Calculated properties

- Li<sub>2</sub>ThSnS<sub>4</sub> in P2/m, monoclinic: r2SCAN shifted to the HSE06 gap refractive index at long wavelengths 2.66, electronic permittivity 7.10, refractive index at 589 nm 2.93, birefringence at long wavelengths 0.274, birefringence at 589 nm 0.385, onset of direct absorption at 1 per μm 2.60 eV
- AuCr(SO<sub>4</sub>)<sub>2</sub> in C2/m, monoclinic: r2SCAN+U shifted to the HSE06 gap refractive index at long wavelengths 1.75, electronic permittivity 3.08, refractive index at 589 nm 1.79, birefringence at long wavelengths 0.047, birefringence at 589 nm 0.061, Abbe number 25
- RaMn<sub>2</sub>O<sub>3</sub> in Immm, orthorhombic: r2SCAN+U shifted to the HSE06 gap refractive index at long wavelengths 2.05, electronic permittivity 4.21, refractive index at 589 nm 2.11, birefringence at long wavelengths 0.034, birefringence at 589 nm 0.034, onset of direct absorption at 1 per μm 3.47 eV
- Ba<sub>2</sub>(C<sub>2</sub>HO<sub>4</sub>)<sub>2</sub>(C<sub>2</sub>O<sub>4</sub>)·2H<sub>2</sub>O in P2<sub>1</sub>/c, monoclinic: r2SCAN+rVV10 shifted to the HSE06 gap refractive index at long wavelengths 1.59, electronic permittivity 2.54, refractive index at 589 nm 1.61, birefringence at long wavelengths 0.100, birefringence at 589 nm 0.108, Abbe number 54
- LaCrSeO<sub>6</sub> in P-31c, trigonal: r2SCAN+U shifted to the HSE06 gap refractive index at long wavelengths 1.99, electronic permittivity 3.94, refractive index at 589 nm 2.03, birefringence at long wavelengths 0.068, birefringence at 589 nm 0.083, Abbe number 32
- FeTe<sub>6</sub>O<sub>13</sub> in P-1, triclinic: r2SCAN+U shifted to the HSE06 gap refractive index at long wavelengths 2.23, electronic permittivity 4.97, refractive index at 589 nm 2.33, birefringence at long wavelengths 0.085, birefringence at 589 nm 0.113, onset of direct absorption at 1 per μm 2.60 eV
- NiP2O7 in P21: r2SCAN+U shifted to the HSE06 gap refractive index at long wavelengths 2.35, electronic permittivity 5.52, refractive index at 589 nm 3.16, birefringence at long wavelengths 0.395, birefringence at 589 nm 1.115, onset of direct absorption at 1 per μm 2.07 eV
- Rb<sub>3</sub>Mn<sub>2</sub>Br<sub>2</sub>Cl<sub>5</sub> in I4/mmm, tetragonal: r2SCAN+U+rVV10 shifted to the HSE06 gap refractive index at long wavelengths 1.73, electronic permittivity 3.00, refractive index at 589 nm 1.76, birefringence at long wavelengths 0.010, birefringence at 589 nm 0.012, Abbe number 37